Computed values

amorphous Al$_{2}$O$_{3}$ sandwiched between TaN(001) electrodes with 4.8 additional O atoms/nm², mean line of the regular Ta atoms inside the electrode in a stack; PBEsol on r2SCAN geometries (remark: one small model of the interface; the stack has a lower, rebuilt form); standard deviation of the site-resolved initial-state Ta 4f XPS shifts 0.23 eV